Σ59 (553)[1-10] symmetric tilt grain boundary in fcc Cu, stretched perpendicular to the GB plane at 0 K, in-plane lattice parameters fixed, bicrystal of 50 sites, 2.5 Å minimum width, GBs 12 Å apart, energy cutoff of 450 eV, strain measured from the undoped bicrystal length, tension taken as positive / r²SCAN / normal stress (at 0% strain): 0.1 GPa / normal stress (at 3% strain): 5.9 GPa / normal stress (at 6% strain): 9.7 GPa